Calculated properties

At the r2SCAN+rVV10 level, the reaction SiH2* → SiH* + H* (decomposition of an adsorbed fragment; the group's H moves to a surface Si atom that is bonded to its site) bridging neighbouring atoms of two dimers in one row (Si and Si) on otherwise clean Si (001)-2×1 surface with +1.5% in-plane lattice strain (in-plane supercell area 2.44 nm²) (remark: a bare dimer is flat rather than buckled in some state; a state with two lone dangling bonds may have a lower, spin-polarized form; on this stretched face a flat dimer may be lower) shows a d(H-Si) of the new bond, product of 1.49 angstrom.